Task: estimate the DFT (PBE) result for the (110) facet of face-centered tetragonal indium (film thickness 19.5 Å).
Answer: mean distance to the nearest neighbour 3.360 Å and distance between the film's outermost nuclei 17.20 Å